Computed values

## cubic ZnS (110)/tetragonal AgGaS<sub>2</sub> (101) interface
r2SCAN+rVV10 results
work of separation: 0.714 J/m²
shortest distance across: 2.33 Å
interface dipole: 0.101 eV

## P63/mmc Ta3AlC2(0001) on Im-3m W(110), fit 2
r2SCAN+rVV10 results
work of separation: 6.52 J/m²
shortest distance across: 2.77 Å
contact potential: 0.0904 eV

## cubic Ar (100)/cubic PrN (100) interface
r2SCAN+rVV10 results
work of separation: 0.182 J/m²
shortest distance across: 3.43 Å
interface dipole: -0.612 eV

## P41212 SiO2(101) on P21 Te2O5(10-1)
r2SCAN+rVV10 results
work of separation: 2.16 J/m²
shortest distance across: 1.60 Å
interface dipole: 0.817 eV

## face-centered cubic Pt (100)/cubic YMg (100) interface
r2SCAN+rVV10 results
work of separation: 4.90 J/m²
shortest distance across: 2.60 Å
contact potential: 2.78 eV

## hexagonal CuScO<sub>2</sub> (11-20)/trigonal BaSb<sub>2</sub>O<sub>6</sub> (10-12) interface
r2SCAN+rVV10 results
work of separation: 1.46 J/m²
shortest distance across: 1.94 Å
interface dipole: -0.341 eV

## rhombohedral KDyS<sub>2</sub> (10-11)/tetragonal SnO<sub>2</sub> (100) interface
r2SCAN+rVV10 results
work of separation: 0.766 J/m²
shortest distance across: 2.30 Å
interface dipole: -2.06 eV

## Fm-3m NbN(100) on Pm-3n V3Si(100)
r2SCAN+rVV10 results
work of separation: 3.21 J/m²
shortest distance across: 1.93 Å
contact potential: -0.528 eV

## zinc-blende AgI (110)/hexagonal BN (0001) interface
r2SCAN+rVV10 results
work of separation: 0.184 J/m²
shortest distance across: 3.52 Å
interface dipole: 0.0861 eV

## R-3m KErTe2(0001) on R-3m Bi2Te2Se(0001)
r2SCAN+rVV10 results
work of separation: 0.363 J/m²
shortest distance across: 3.63 Å
interface dipole: -2.65 eV

## I4/mmm TiAl3(001) on P4/mmm CoPt(001)
r2SCAN+rVV10 results
work of separation: 5.38 J/m²
shortest distance across: 2.57 Å
contact potential: -1.03 eV

## RuAl (110)/HfO<sub>2</sub> (001) (baddeleyite type)
r2SCAN+rVV10 results
remark: this method failed a lab check: a work of adhesion's change between two substrates
work of separation: 1.85 J/m²
work of adhesion (at most twice the metal's surface energy): 1.85 J/m²
contact angle: 108 degrees

## Fm-3m Ca(111) on P63/m Ti3Se4(10-10)
r2SCAN+rVV10 results
work of separation: 1.50 J/m²
shortest distance across: 2.75 Å
contact potential: -1.65 eV

## R3c BiFeO3(11-20) on Fm-3m CeO2(110)
r2SCAN+rVV10 results
work of separation: 1.70 J/m²
shortest distance across: 2.19 Å
interface dipole: 0.0664 eV

## Im-3m Ir3Ge7(100) on I41/amd Mg2NF(001)
r2SCAN+rVV10 results
remark: this method failed a lab check: work of separation
work of separation: 1.12 J/m²

## chalcopyrite MgGeP<sub>2</sub> (100)/hexagonal K<sub>3</sub>Sb (10-10) interface, lattice match 2
r2SCAN+rVV10 results
work of separation: 0.898 J/m²
shortest distance across: 2.65 Å
interface dipole: 2.64 eV

## cubic ScPdSb (110)/cubic GaAs (110) interface
r2SCAN+rVV10 results
work of separation: 1.22 J/m²
shortest distance across: 2.48 Å
interface dipole: -0.388 eV

## cubic CdSe (110)/TiO<sub>2</sub> (110) (P4<sub>2</sub>/mnm) interface
r2SCAN+rVV10 results
work of separation: 0.284 J/m²
shortest distance across: 2.47 Å
interface dipole: 0.424 eV

## hexagonal WC (10-10)/cubic GaN (100) interface
r2SCAN+rVV10 results
remark: this method failed a lab check: work of separation
work of separation: 4.11 J/m²

## tetragonal BaHfN<sub>2</sub> (001)/tetragonal BaTiO<sub>3</sub> (100) interface
r2SCAN+rVV10 results
work of separation: 3.07 J/m²
shortest distance across: 2.07 Å
interface dipole: -4.39 eV

## hexagonal VB<sub>2</sub> (10-11)/hexagonal Tm (10-11) interface
r2SCAN+rVV10 results
work of separation: 3.50 J/m²
shortest distance across: 2.48 Å
contact potential: 1.40 eV

## rhombohedral Bi<sub>2</sub>Se<sub>3</sub> (0001)/tetragonal TlInTe<sub>2</sub> (110) interface
r2SCAN+rVV10 results
work of separation: 0.246 J/m²
shortest distance across: 3.47 Å
interface dipole: 0.209 eV

## cubic Ir (111)/rhombohedral HgIn (01-12) interface
r2SCAN+rVV10 results
work of separation: 3.05 J/m²
shortest distance across: 2.71 Å
contact potential: 1.52 eV

## tetragonal ZnCN<sub>2</sub> (110)/orthorhombic Gd<sub>3</sub>NbO<sub>7</sub> (111) interface
r2SCAN+rVV10 results
work of separation: 1.34 J/m²
shortest distance across: 1.88 Å
interface dipole: 2.37 eV